Computed values

When Ca3FeN3 [P63/m] is calculated with DFT-r2SCAN, the modulus of rigidity is 49.2 GPa, the modulus of elasticity in tension is 124 GPa, the lateral contraction ratio ν is 0.26, the density ρ is 3.28 g/cc, the bulk modulus B is 84.1 GPa and the A^U is 0.10. We ran DFT-r2SCAN on V3Fe4 [R-3] and found that its resistivity–mean free path product along the worst axis is 14.0 ×10⁻¹⁶ Ω m² and its spin polarization of the current is 0.0 %. We ran DFT-r2SCAN on InGa3 [P63/mmc] and found that its R at λ = 450 nm is 94 %, its R at λ = 550 nm is 94 %, its R at λ = 633 nm is 93 % and its R at λ = 650 nm is 93 %. We ran r2SCAN+rVV10 on CsCaGaS3 [Cmcm] and found that its Cs 5p electron count per atom (filled states) is 6.0, its occupied Cs 5p band center relative to the valence band maximum is -7.60 eV, its Ga 4s electron count per atom (filled states) is 1.0, its occupied Ga 4s band center relative to the valence band maximum is -7.13 eV, its Ga 4p electron count per atom (filled states) is 1.8 and its S 3p electron count per atom (filled states) is 5.0.